First-principles data

Within DFT-PBE, SrPbZrTiO6 (F-43m) (+2.4% biaxial strain in the (001) plane) is found to have a ρ of 6.346 g cm⁻³, an avg. NN distance r$_{NN}$ of 2.176 Å, a d$_{min}$(Zr–first shell) of 2.070 Å, a largest Zr–ligand distance in the first coordination shell of 2.133 Å and a strain along the (001) plane normal of -1.430 %.
Within rev-vdW-DF2, rhombohedral GeBi$_2$SeTe$_3$ (R3m, No. 160) is found to have a ρ of 7.484 g cm⁻³, an avg. NN distance r$_{NN}$ of 2.979 Å, a cell length a of 4.286 Å, a length of lattice vector c of 39.85 Å and an average Bi-site bond length (6 nearest neighbors) of 3.209 Å.
Within DFT-PBE, tetragonal Ti$_2$LuCsO$_6$ (P4/mmm, No. 123) is found to have a ρ of 6.728 g cm⁻³, an avg. NN distance r$_{NN}$ of 2.106 Å, a cell length a of 3.984 Å, a length of lattice vector c of 7.769 Å and an average Lu-site bond length (12 nearest neighbors) of 2.638 Å.
monoclinic Sc$_2$Sn$_2$Se$_5$ (Cm, No. 8) was studied in DFT-r2SCAN, where its ρ equals 5.077 g cm⁻³, its avg. NN distance r$_{NN}$ equals 2.716 Å, its cell length a equals 12.60 Å, its unit-cell edge length b equals 5.732 Å, its length of lattice vector c equals 8.960 Å and its angle between the a and c axes of the conventional cell equals 133.1 degrees.
Within DFT-PBEsol, face-centered cubic Pd is found to have a ρ of 12.16 g cm⁻³, an avg. NN distance r$_{NN}$ of 2.739 Å, a cell length a of 3.874 Å and an average Pd-site bond length (12 nearest neighbors) of 2.739 Å. Measurements on it find a density of 12.02 g/cm³ (cubic, 293 K) and a = 3.882 Å (fcc, 293 K).
tetragonal Pb$_4$SeS$_3$ (P4/mmm, No. 123) was studied in rev-vdW-DF2, where its ρ equals 7.652 g cm⁻³, its avg. NN distance r$_{NN}$ equals 2.983 Å, its cell length a equals 4.251 Å, its length of lattice vector c equals 12.05 Å and its average Pb-site bond length (3 nearest neighbors) equals 2.996 Å.
Within DFT-r2SCAN, HfO2 (Pa-3) is found to have a ρ of 10.18 g cm⁻³, an avg. NN distance r$_{NN}$ of 2.106 Å, a cell length a of 5.160 Å and an average Hf-site bond length (6 nearest neighbors) of 2.106 Å. Experimentally, HfO2 (phase not stated) has a density of 10.2 g/cm³.
Within DFT-PBEsol, AlGa3N4 (P-43m) is found to have a ρ of 5.446 g cm⁻³, an avg. NN distance r$_{NN}$ of 1.915 Å, a cell length a of 4.466 Å and an average Ga-site bond length (4 nearest neighbors) of 1.947 Å.
Within DFT-PBEsol, trigonal CoCdMgO$_3$ (P3m1, No. 156) is found to have a ρ of 5.220 g cm⁻³, an avg. NN distance r$_{NN}$ of 2.006 Å, a cell length a of 3.345 Å, a length of lattice vector c of 15.99 Å and an average Co-site bond length (4 nearest neighbors) of 1.961 Å.
Within DFT-PBE, orthorhombic Zr$_5$Ta$_3$Si$_8$ (Pmm2, No. 25) is found to have a ρ of 7.253 g cm⁻³, an avg. NN distance r$_{NN}$ of 2.672 Å, a cell length a of 3.750 Å, a unit-cell edge length b of 7.556 Å, a length of lattice vector c of 9.886 Å and an average Zr-site bond length (12 nearest neighbors) of 2.977 Å.
Within DFT (LDA), rhombohedral NbTaLi$_2$O$_6$ (R3, No. 146) (R3 order with 40% unlike pairs) is found to have a ρ of 5.968 g cm⁻³, an avg. NN distance r$_{NN}$ of 1.895 Å, a cell length a of 5.131 Å and a length of lattice vector c of 28.10 Å.
hexagonal Mo$_3$W$_4$N$_7$ (P$\bar{6}$m2, No. 187) (P-6m2 order with 7% unlike pairs) was studied in DFT-r2SCAN, where its ρ equals 13.04 g cm⁻³, its avg. NN distance r$_{NN}$ equals 2.178 Å, its cell length a equals 2.863 Å and its length of lattice vector c equals 20.12 Å.